compound, space group, case, functional, result
PbHgSSe, #25, -, PET-OMAD-S (machine-learned potential), atomic volume 26.1 Å^3/atom
YLuSi2O7, #5, external pressure of 4.5 GPa, HSE06 hybrid DFT, calculated E_g^dir 6.702 eV
Ti2Si3C5, #156, external pressure of 5 GPa, DFT (PBEsol), change in cell volume -2.391 %
silver copper oxide AgCuO, #67, uniaxially strained by +1% along [001], DFT (PBEsol), energy difference ΔE with respect to the unstrained lattice -0.007 meV atom⁻¹; longitudinal stress in uniaxial tension (+) or compression (−) 0.079 GPa